beta-trisilicon tetranitride, P_Si–Ti_Si complex, charge -2, spin 1/2, about C1 symmetry, nucleus: P with 3 N at 1.66 to 1.77 Å, part of the defect, 3.25 Å from the atom with the most spin; PBEsol on HSE06 geometries; net spin on the atom (in its Voronoi cell): 0.018 electrons
gas-phase ligand-exchange reaction ZrCl4 + SiF4 → ZrCl3F + SiClF3; ωB97X-D3(BJ); reaction entropy at 298 K and 1 bar: 25.7 J/(mol K); zero-point contribution to the reaction enthalpy: -1.4 kJ/mol